First-principles data

In$_{2}$NAs in R3m, Cd on the In site ($\mathrm{Cd_{In}}$) (3-fold site), under -2% of biaxial strain in the (0001) plane (on the ordered crystal's own axes), 25% Cd
functional: PBE+D3(BJ)
density of electronic states g(E) within roughly 0.4 eV on either side of the Fermi level: 0.263 states/eV per atom

Co3Si in P63/mmc, Fe substituting for Co, 1 in 18
functional: DFT-PBEsol
density of electronic states g(E) within roughly 0.4 eV on either side of the Fermi level: 1.302 states/eV per atom
spin polarisation of the electronic states near the Fermi level: -4.81 %
M$_{tot}$ per cell: 3.204 Bohr magnetons
maximum local spin moment: 1.795 Bohr magnetons

ZrTaC$_{2}$ in R-3m, W on the Ta site ($\mathrm{W_{Ta}}$), 25% W
functional: DFT-PBE
density of electronic states g(E) within roughly 0.4 eV on either side of the Fermi level: 0.303 states/eV per atom

cubic ReO3 in Pm-3m, Ta substituting for Re, 11.1% Ta
functional: DFT-PBEsol
remark: doubtful: the k-mesh, or the interpolation on it, may be too coarse
density of electronic states g(E) within roughly 0.4 eV on either side of the Fermi level: 0.227 states/eV per atom

TaNbTiN$_{3}$ in P3
functional: RPBE
density of electronic states g(E) within roughly 0.4 eV on either side of the Fermi level: 0.251 states/eV per atom

alpha′-CoFe, neutral Co antisite on the Fe site ($\mathrm{Co_{Fe}}$), 32-atom cell
functional: DFT-PBE
density of electronic states g(E) within roughly 0.4 eV on either side of the Fermi level: 0.718 states/eV per atom
spin polarisation of the electronic states near the Fermi level: -58.31 %
M$_{tot}$ per cell: 71.84 Bohr magnetons
maximum local spin moment: 2.865 Bohr magnetons

HfMoSi$_{2}$C$_{4}$ in P3m1, neutral Si-site vacancy ($\mathrm{V_{Si}}$) (site 1 of 2), 32-atom cell
functional: DFT-r2SCAN
density of electronic states g(E) within roughly 0.4 eV on either side of the Fermi level: 0.318 states/eV per atom

TaWS$_{2}$Se$_{2}$ in P3m1
functional: r²SCAN+rVV10
density of electronic states g(E) within roughly 0.4 eV on either side of the Fermi level: 0.333 states/eV per atom

AgCuAl$_{2}$ in Pmm2, In on the Ag site ($\mathrm{In_{Ag}}$), 25% In
functional: DFT-PBEsol
density of electronic states g(E) within roughly 0.4 eV on either side of the Fermi level: 0.331 states/eV per atom

YBa2Cu3O7 in Pmmm
functional: DFT (LDA)
remark: doubtful
density of electronic states g(E) within roughly 0.4 eV on either side of the Fermi level: 0.389 states/eV per atom

WTi3C4 in R-3m
functional: DFT-PBEsol
density of electronic states g(E) within roughly 0.4 eV on either side of the Fermi level: 0.286 states/eV per atom

GeSSe in P-3m1, neutral S antisite on the Ge site ($\mathrm{S_{Ge}}$) (next to 6 Se), 54-atom cell
functional: DFT-r2SCAN
density of electronic states g(E) within roughly 0.4 eV on either side of the Fermi level: 0.140 states/eV per atom

Hf$_{2}$CN in Pm
functional: DFT-PBEsol
density of electronic states g(E) within roughly 0.4 eV on either side of the Fermi level: 0.221 states/eV per atom

Ga2NP in P3m1, C substituting for N, 25% C
functional: PW91
density of electronic states g(E) within roughly 0.4 eV on either side of the Fermi level: 0.112 states/eV per atom

MnP-type PdGe(010) surface, 5.3 Å film
functional: optB86b-vdW
density of electronic states g(E) within roughly 0.4 eV on either side of the Fermi level: 0.434 states/eV per atom

Cr$_{5}$NbC$_{6}$ in Pmmm
functional: rSCAN
density of electronic states g(E) within roughly 0.4 eV on either side of the Fermi level: 0.410 states/eV per atom
spin polarisation of the electronic states near the Fermi level: 65.23 %
maximum local spin moment: 2.034 Bohr magnetons

CaFe$_{2}$As$_{2}$ in Fmmm
functional: BLYP
remark: doubtful
density of electronic states g(E) within roughly 0.4 eV on either side of the Fermi level: 0.667 states/eV per atom

WMoC in P3m1
functional: DFT-PBEsol
density of electronic states g(E) within roughly 0.4 eV on either side of the Fermi level: 0.484 states/eV per atom

Ta3Sn in Pm-3n, Nb substituting for Ta, 1 in 24
functional: WC
remark: doubtful
density of electronic states g(E) within roughly 0.4 eV on either side of the Fermi level: 0.931 states/eV per atom

NbWSe$_{4}$ in P-3m1, As on the Se site ($\mathrm{As_{Se}}$) (site 4 of 4), 1 in 24
functional: DFT-PBE
density of electronic states g(E) within roughly 0.4 eV on either side of the Fermi level: 0.416 states/eV per atom

NbMo3Se8 in Pmm2, S substituting for Se (site 3 of 4), 1 in 16
functional: PBE+D3(BJ)
remark: doubtful
density of electronic states g(E) within roughly 0.4 eV on either side of the Fermi level: 0.280 states/eV per atom

SrPd$_{3}$O$_{4}$ in Pm-3n, neutral Sr antisite on the Pd site ($\mathrm{Sr_{Pd}}$), 32-atom cell
functional: DFT-PBEsol
density of electronic states g(E) within roughly 0.4 eV on either side of the Fermi level: 0.192 states/eV per atom

W3MoSi8 in C2/m, neutral W vacancy (site 1 of 2), 36-atom cell
functional: DFT-PBE
density of electronic states g(E) within roughly 0.4 eV on either side of the Fermi level: 0.117 states/eV per atom

B2 ScAg
functional: DFT (LDA)
density of electronic states g(E) within roughly 0.4 eV on either side of the Fermi level: 0.945 states/eV per atom

tetragonal CeCo2Si2 in No. 139
functional: DFT-r2SCAN
density of electronic states g(E) within roughly 0.4 eV on either side of the Fermi level: 1.043 states/eV per atom

Ba$_{2}$BiSb$_{2}$ in C2/m
functional: DFT-PBEsol
density of electronic states g(E) within roughly 0.4 eV on either side of the Fermi level: 0.407 states/eV per atom

Ni$_{3}$S$_{4}$ in I4$_{1}$/amd, neutral Ni antisite on the S site ($\mathrm{Ni_{S}}$), 28-atom cell
functional: DFT-r2SCAN
density of electronic states g(E) within roughly 0.4 eV on either side of the Fermi level: 0.483 states/eV per atom

BeFeNiSi in F-43m, neutral Be antisite on the Ni site ($\mathrm{Be_{Ni}}$), 32-atom cell
functional: DFT-PBEsol
density of electronic states g(E) within roughly 0.4 eV on either side of the Fermi level: 0.451 states/eV per atom
spin polarisation of the electronic states near the Fermi level: -0.89 %
M$_{tot}$ per cell: 0.830 Bohr magnetons
maximum local spin moment: 0.429 Bohr magnetons

TaW$_{2}$Si$_{6}$ in C2/m, vanadium on the Ta site, 1 in 5
functional: DFT-r2SCAN
density of electronic states g(E) within roughly 0.4 eV on either side of the Fermi level: 0.222 states/eV per atom

tetragonal SnO, neutral Sn self-interstitial ($\mathrm{Sn_{i}}$), 32-atom cell
functional: r²SCAN+rVV10
density of electronic states g(E) within roughly 0.4 eV on either side of the Fermi level: 0.113 states/eV per atom

Ti$_{6}$GaAl$_{5}$ in C2/m
functional: DFT-PBEsol
density of electronic states g(E) within roughly 0.4 eV on either side of the Fermi level: 0.859 states/eV per atom
polycrystalline shear modulus in the Voigt-Reuss-Hill approximation: 71.53 GPa
VRH-averaged elastic modulus E: 179.4 GPa

Zr$_{2}$TiN$_{3}$ in P2/m
functional: WC
density of electronic states g(E) within roughly 0.4 eV on either side of the Fermi level: 0.399 states/eV per atom